{"compound": "non-crystalline Si₃N₄ with 4.3 surface NH₂ and 4.3 surface NH per square nanometer", "system": "reaction [C5H7O2]* + Mo(CO)6 → [C5H7O2]Mo(CO)5* + CO at a full inhibitor layer of acetylacetone (enol) (bound by Hacac + NH2* → C5H7O2* + NH3; 3.4 per nm²), less one molecule per cell,, 1.16 nm² cell, gas at 10 Pa", "method": "transition-state theory on rev-vdW-DF2//r2SCAN+rVV10", "remark": "not checked against measurements; an unconfirmed saddle; its edge-sharing tetrahedra may be unusually reactive; one patch of a glass that a learned potential made; the slab has a lower form; with estimated vibrations", "log10 of net reaction events per site per second at 150 °C, disregarding competing reactions": -9.0, "log10 of net reaction events per site per second at 250 °C, disregarding competing reactions": -7.3, "log10 of net reaction events per site per second at 350 °C, disregarding competing reactions": -6.1}
{"compound": "clean Cu(111) surface", "system": "reaction Hf(NMe2)4 → Hf(NMe2)3* + NMe2* (Hf(NMe2)4 = tetrakis(dimethylamido)hafnium) at a full inhibitor layer of 1,3-dimethylimidazol-2-ylidene (bound by IMe → C5H7N2* + ½ H2; 3.4 per nm²), 1.48 nm² cell, gas at 10 Pa", "method": "transition-state theory on optB88-vdW//r2SCAN+rVV10", "remark": "not checked against measurements; from a constrained structure, not a true saddle; the final products' energy is unknown; the inhibitors move aside, over an unknown barrier; with estimated vibrations", "log10 of net reaction events per site per second at 150 °C, disregarding competing reactions": -41.2, "log10 of net reaction events per site per second at 250 °C, disregarding competing reactions": -34.4, "log10 of net reaction events per site per second at 350 °C, disregarding competing reactions": -29.7}
{"compound": "a-SiO₂ slab with 4.1 surface OH per nm²", "system": "reaction Mo(CO)6 → Mo(CO)5* + CO at a full inhibitor layer of 1,2,4-triazole (bound by triazole + OH* → C2H2N3* + H2O; 3.4 per nm²), 1.45 nm² cell, gas at 10 Pa", "method": "transition-state theory on HSE06-D3(BJ)//r2SCAN+rVV10", "remark": "not checked against measurements; one patch of a glass that a learned potential made; the slab has a lower form; with estimated vibrations", "log10 of net reaction events per site per second at 150 °C, disregarding competing reactions": -15.0, "log10 of net reaction events per site per second at 250 °C, disregarding competing reactions": -12.2, "log10 of net reaction events per site per second at 350 °C, disregarding competing reactions": -10.3}
{"compound": "clean Ru(0001) surface", "system": "reaction [C4H10O3P]H* + Hf(NEtMe)4 → [C4H10O3P]Hf(NEtMe)3* + HNEtMe (Hf(NEtMe)4 = tetrakis(ethylmethylamido)hafnium) at a full inhibitor layer of butylphosphonic acid (bound by BuPO3H2 → PC4H10O3* + ½ H2; 5.7 per nm²), 1.57 nm² cell, gas at 10 Pa", "method": "transition-state theory on r2SCAN+rVV10", "remark": "not checked against measurements; a lower path may exist; from a constrained structure, not a true saddle; the final products' energy is unknown; the reference layer relaxed to a lower form; with estimated vibrations", "log10 of net reaction events per site per second at 150 °C, disregarding competing reactions": -79.2, "log10 of net reaction events per site per second at 250 °C, disregarding competing reactions": -65.4, "log10 of net reaction events per site per second at 350 °C, disregarding competing reactions": -56.0}
{"compound": "clean W(110) surface", "system": "reaction Mo(CO)6 → Mo(CO)5* + CO* at a full inhibitor layer of trichloro(propyl)silane (bound by Si(nPr)Cl3 → SiC3H7* + 3 Cl*; 1.3 per nm²), less one molecule per cell,, 1.48 nm² cell, gas at 10 Pa", "method": "transition-state theory on optB88-vdW//r2SCAN+rVV10", "remark": "not checked against measurements; from a constrained structure, not a true saddle; with estimated vibrations", "log10 of net reaction events per site per second at 150 °C, disregarding competing reactions": 4.1, "log10 of net reaction events per site per second at 250 °C, disregarding competing reactions": 3.8, "log10 of net reaction events per site per second at 350 °C, disregarding competing reactions": 3.3}
{"compound": "TiN(111) with θ(O) = 1 at the next N sites and θ(H) = 1/3 on top of the O", "system": "reaction O-H* + MoO2Br2 → O-MoOBr2(OH)*, 0.93 nm² cell, gas at 10 Pa", "method": "transition-state theory on r2SCAN+rVV10", "remark": "this method missed its lab check on sticking probabilities; crowded by its periodic images; the adsorbed molecule is an ion; the product can fall back, so it assumes a further step that takes 1 s", "log10 of net reaction events per site per second at 150 °C, disregarding competing reactions": 2.1, "log10 of net reaction events per site per second at 250 °C, disregarding competing reactions": 0.3, "log10 of net reaction events per site per second at 350 °C, disregarding competing reactions": -2.0, "log10 of net reaction events per site per second at 450 °C, disregarding competing reactions": -3.6}
{"compound": "clean Mo(110) surface", "system": "reaction MoO2Cl2 → MoO2Cl* + Cl* at a full inhibitor layer of chlorotrimethylsilane (bound by SiMe3Cl → SiC3H9* + Cl*; 2.0 per nm²), less one molecule per cell,, 1.54 nm² cell, gas at 10 Pa", "method": "transition-state theory on r2SCAN+rVV10", "remark": "not checked against measurements; an upper limit; with estimated vibrations", "log10 of net reaction events per site per second at 250 °C, disregarding competing reactions": 4.2, "log10 of net reaction events per site per second at 400 °C, disregarding competing reactions": 4.2, "log10 of net reaction events per site per second at 550 °C, disregarding competing reactions": 4.1}
{"compound": "model native oxide of W: a-WO₃, 4.1 OH nm⁻²", "system": "reaction H2 → H* + H*, 1.46 nm² cell, gas at 10 Pa", "method": "transition-state theory on r2SCAN+rVV10", "remark": "this method missed its lab check on barriers; one patch of a glass that a learned potential made; the product can fall back, so it assumes a further step that takes 1 s; with estimated vibrations", "log10 of net reaction events per site per second at 150 °C, disregarding competing reactions": -22.4, "log10 of net reaction events per site per second at 250 °C, disregarding competing reactions": -20.0, "log10 of net reaction events per site per second at 350 °C, disregarding competing reactions": -18.5, "log10 of net reaction events per site per second at 450 °C, disregarding competing reactions": -17.3}